With Boltzmann equation in r2SCAN+U, with Ga's mass set to 52, we obtain for gallium orthovanadate (GaVO4) [Cmcm, orthorhombic] (temperature: 300, mass of: Ga, mass: 52.0) a κC/(κP + κC) at room temperature (phonon BTE, r2SCAN+U, mass substitution on one element) of 2.74 %, a four-phonon scattering fraction for heat-carrying phonons at room temperature (BTE, r2SCAN+U, one element's mass changed) of 3.6 %, a phonon mean free path at 50% cumulative lattice thermal conductivity at room temperature (BTE, r2SCAN+U, one element's mass changed) of 46.4 nm, a lattice thermal conductivity along the a axis at room temperature from the Boltzmann transport equation using r²SCAN+U, with the mass of one element altered of 16.47 W/m-K, a b-axis lattice thermal conductivity κl at room temperature from Boltzmann transport theory in r2SCAN+U, with one element assigned a different mass of 12.58 W/m-K and a lattice thermal conductivity along the c axis at room temperature (BTE, r2SCAN+U, one element's mass altered) of 11.73 W/m-K.
With Boltzmann equation in r2SCAN+U, with Mg's mass set to 65.4, we obtain for wolframite-type MgWO4 [P2/c] (temperature: 300, mass of: Mg, mass: 65.4) a κC/(κP + κC) at room temperature (phonon BTE, r2SCAN+U, mass substitution on one element) of 4.00 %, a four-phonon scattering fraction for heat-carrying phonons at room temperature (BTE, r2SCAN+U, one element's mass changed) of 4.0 %, a phonon mean free path at 50% cumulative lattice thermal conductivity at room temperature (BTE, r2SCAN+U, one element's mass changed) of 28.0 nm, a lattice thermal conductivity along the a axis at room temperature from the Boltzmann transport equation using r²SCAN+U, with the mass of one element altered of 6.78 W/m-K, a b-axis lattice thermal conductivity κl at room temperature from Boltzmann transport theory in r2SCAN+U, with one element assigned a different mass of 5.11 W/m-K and a lattice thermal conductivity along the c axis at room temperature (BTE, r2SCAN+U, one element's mass altered) of 10.00 W/m-K.
With Boltzmann equation in r2SCAN+U, with Mo's mass set to 183.8, we obtain for Zn2Mo3O8 [P6_3mc, hexagonal] (temperature: 300, mass of: Mo, mass: 183.8) a κC/(κP + κC) at room temperature (phonon BTE, r2SCAN+U, mass substitution on one element) of 2.76 %, a four-phonon scattering fraction for heat-carrying phonons at room temperature (BTE, r2SCAN+U, one element's mass changed) of 4.3 %, a phonon mean free path at 50% cumulative lattice thermal conductivity at room temperature (BTE, r2SCAN+U, one element's mass changed) of 75.2 nm, a lattice thermal conductivity along the a axis at room temperature from the Boltzmann transport equation using r²SCAN+U, with the mass of one element altered of 11.60 W/m-K, a b-axis lattice thermal conductivity κl at room temperature from Boltzmann transport theory in r2SCAN+U, with one element assigned a different mass of 11.60 W/m-K and a lattice thermal conductivity along the c axis at room temperature (BTE, r2SCAN+U, one element's mass altered) of 6.54 W/m-K.
Calculations on Mg3WO6 [R-3, rhombohedral] (temperature: 300, mass of: Mg, mass: 58.7) with Boltzmann equation in r2SCAN+U, with Mg's mass set to 58.7 yield a κC/(κP + κC) at room temperature (phonon BTE, r2SCAN+U, mass substitution on one element) of 20.70 %, a four-phonon scattering fraction for heat-carrying phonons at room temperature (BTE, r2SCAN+U, one element's mass changed) of 7.8 %, a phonon mean free path at 50% cumulative lattice thermal conductivity at room temperature (BTE, r2SCAN+U, one element's mass changed) of 27.4 nm, a lattice thermal conductivity along the a axis at room temperature from the Boltzmann transport equation using r²SCAN+U, with the mass of one element altered of 3.27 W/m-K, a b-axis lattice thermal conductivity κl at room temperature from Boltzmann transport theory in r2SCAN+U, with one element assigned a different mass of 3.27 W/m-K and a lattice thermal conductivity along the c axis at room temperature (BTE, r2SCAN+U, one element's mass altered) of 2.85 W/m-K.
With Boltzmann equation in r2SCAN+U, with Mg's mass set to 65.4, we obtain for Mg2Sn3O8 [P6_3mc, hexagonal] (temperature: 300, mass of: Mg, mass: 65.4) a κC/(κP + κC) at room temperature (phonon BTE, r2SCAN+U, mass substitution on one element) of 4.23 %, a four-phonon scattering fraction for heat-carrying phonons at room temperature (BTE, r2SCAN+U, one element's mass changed) of 2.9 %, a phonon mean free path at 50% cumulative lattice thermal conductivity at room temperature (BTE, r2SCAN+U, one element's mass changed) of 73.9 nm, a lattice thermal conductivity along the a axis at room temperature from the Boltzmann transport equation using r²SCAN+U, with the mass of one element altered of 10.21 W/m-K, a b-axis lattice thermal conductivity κl at room temperature from Boltzmann transport theory in r2SCAN+U, with one element assigned a different mass of 10.21 W/m-K and a lattice thermal conductivity along the c axis at room temperature (BTE, r2SCAN+U, one element's mass altered) of 5.81 W/m-K.
Calculations on ordered Sr0.25Ca0.75O [C2/m, monoclinic] (temperature: 300, grain: 20, mass of: Sr, mass: 54.9) with Boltzmann equation in r2SCAN+U, with Sr's mass set to 54.9 yield a κC/(κP + κC) at room temperature (phonon BTE, r2SCAN+U, mass substitution on one element) of 4.11 %, a four-phonon scattering fraction for heat-carrying phonons at room temperature (BTE, r2SCAN+U, one element's mass changed) of 9.4 %, a phonon mean free path at 50% cumulative lattice thermal conductivity at room temperature (BTE, r2SCAN+U, one element's mass changed) of 25.9 nm, a lattice thermal conductivity along the a axis at room temperature from the Boltzmann transport equation using r²SCAN+U, with the mass of one element altered of 10.02 W/m-K, a b-axis lattice thermal conductivity κl at room temperature from Boltzmann transport theory in r2SCAN+U, with one element assigned a different mass of 11.75 W/m-K and a lattice thermal conductivity along the c axis at room temperature (BTE, r2SCAN+U, one element's mass altered) of 9.06 W/m-K.